v2-sregTM predicts that a (101) slab of tetragonal La5Zn4Al (No. 123) (10.9 Å film) has a vacuum work function of 3.20 eV.